an unsupported 8-cation-layer (001) slab cleaved from ferroelectric o-HfO₂ (Pca21) (polarization along the c axis, (1×2) surface cell, 1 O²⁻ added to the positive side and 1 removed from the negative side per 52 Å²) was studied in r2SCAN+rVV10 (remark: not checked against measurements), where its vacuum-level shift on going from the negatively to the positively polarised face equals -0.35 eV.